Calculated properties

Pt5Ni3Si4 [I-42m], ordered, space group I-42m, 42% unlike pairs | LDA (remark: doubtful: it includes the strain energy of another functional's geometry) | configurational energy relative to the ordered I-42m structure containing 75% unlike pairs: 18.36 meV atom⁻¹